hydroxylated monoclinic HfO₂(1̄11) surface (2.3 terminal OH/nm², 2.3 bridging OH/nm²), surface O atom (bonded to Hf, and to Ti of the adsorbate; level with the adsorbate-free surface's top heavy atom) beside the adsorbed product of the step O-H* + O-Ti(OiPr)3* → (O)2Ti(OiPr)2* + iPrOH (earlier: Ti(OiPr)4 binds at O-H and loses OiPr as iPrOH), coverage 0.76 × 10¹⁴ cm⁻²; r2SCAN ΔSCF on r2SCAN+rVV10 geometries (remark: its lab check passed, but had no case like this; the product may have lower forms); binding energy Eb of the oxygen 1s level with respect to the vacuum level of the surface without adsorbates (calibrated to one measured line) 534.75 eV; XPS chemical shift of O 1s from the substrate component -0.45 eV; initial-state component of the O 1s binding energy shift with respect to the substrate line -0.30 eV; ΔBE_final(O 1s) vs. substrate peak -0.15 eV
silanol-terminated SiO₂ (α-cristobalite, (101) face) with 4.9 single ≡Si–OH sites per nm², O atom (in a molecule with no bond to the surface; bonded to H and C; accepting 2 H bonds from O, donating an H bond to O) of intact adsorbed tBuOH, coverage 0.61 × 10¹⁴ cm⁻²; PBEsol ΔSCF on r2SCAN+rVV10 geometries (remark: its lab check passed, but had no case like this); binding energy Eb of the oxygen 1s level with respect to the vacuum level of the surface without adsorbates (calibrated to one measured line) 538.50 eV; XPS chemical shift of O 1s from the substrate component 0.56 eV
hydroxylated wz-ZnO(0001) (5.6 μ-OH nm⁻²), surface O atom (bonded to H and 2 Zn; 0.1 Å above the adsorbate-free surface's top heavy atom; one of 2 alike) beside the adsorbed product of the step O-H* + Sn(tBu)(NMe2)3 → O-Sn(tBu)(NMe2)2* + HNMe2, coverage 0.92 × 10¹⁴ cm⁻²; HSE06 ΔSCF on r2SCAN+rVV10 geometries (remark: its lab check passed, but had no case like this; the slab has an unscreened polarization field; the slab's own field lowers the top's lines by roughly 0.2 eV against the substrate's; the product may have lower forms); binding energy Eb of the oxygen 1s level with respect to the vacuum level of the surface without adsorbates (calibrated to one measured line) 533.90 eV; XPS chemical shift of O 1s from the substrate component 0.79 eV
hydroxylated anatase TiO₂(001) slab with 4.7 terminally bound OH per nm² of surface, surface O atom (bonded to Ti, and to Si of the adsorbate; accepting an H bond from O; 0.1 Å above the adsorbate-free surface's top heavy atom) beside the adsorbed product of the step O-H* + SiH3(NiPr2) → O-SiH3* + HNiPr2, coverage 0.78 × 10¹⁴ cm⁻²; r2SCAN ΔSCF on r2SCAN+rVV10 geometries (remark: its lab check passed, but had no case like this; the real surface's full reconstruction is left out; the product may have lower forms); binding energy Eb of the oxygen 1s level with respect to the vacuum level of the surface without adsorbates (calibrated to one measured line) 536.63 eV; XPS chemical shift of O 1s from the substrate component 0.98 eV; initial-state component of the O 1s binding energy shift with respect to the substrate line -0.01 eV; ΔBE_final(O 1s) vs. substrate peak 0.99 eV
hydroxyl-terminated α-Al₂O₃(0001) at a bridging OH coverage of 15.3 nm⁻², surface O atom (bonded to 2 Al, and to Si of the adsorbate; level with the adsorbate-free surface's top heavy atom; one of 2 alike) beside the adsorbed product of the step O-H* + O-SiH(NMe2)2* → (O)2SiH(NMe2)* + HNMe2 (earlier: SiH(NMe2)3 binds at O-H and loses NMe2 as HNMe2), coverage 0.73 × 10¹⁴ cm⁻²; PBEsol ΔSCF on r2SCAN+rVV10 geometries (remark: its lab check passed, but had no case like this; the product may have lower forms); binding energy Eb of the oxygen 1s level with respect to the vacuum level of the surface without adsorbates (calibrated to one measured line) 535.10 eV; XPS chemical shift of O 1s from the substrate component 0.76 eV
hydroxylated hexagonal La₂O₃(0001) with a surface OH concentration of 10.0 × 10¹⁴ cm⁻², surface O atom (bonded to H and 2 La, and to Zr of the adsorbate; donating an H bond to O; 0.1 Å above the adsorbate-free surface's top heavy atom) beside the adsorbed product of the step O-H* + Zr(NEtMe)4 → O-Zr(NEtMe)3* + HNEtMe, coverage 0.83 × 10¹⁴ cm⁻²; r2SCAN ΔSCF on r2SCAN+rVV10 geometries (remark: its lab check passed, but had no case like this; one of several forms of this termination; the surface is metastable, as it has a lower form; the product may have lower forms; a little less sure, as it converged slowly); binding energy Eb of the oxygen 1s level with respect to the vacuum level of the surface without adsorbates (calibrated to one measured line) 534.64 eV